Computed values

Crystal & Method & Result \\
\hline
single molecule of HF(H3C)Si-OH & OrbMol (a learned potential, on PBE0 structures) & Si-O bond energy 5.778 eV; reaction energy ΔEr with CF• -2.183 eV \\
H2FSi-OSiH3 & MP2 (PySCF) & Si-O bond energy 6.275 eV; F-atom reaction energy -0.759 eV \\
HF2Si-OCH3 & OrbMol (a learned potential, on PBE0 structures) & Si-O bond energy 5.306 eV; F-atom reaction energy -1.487 eV \\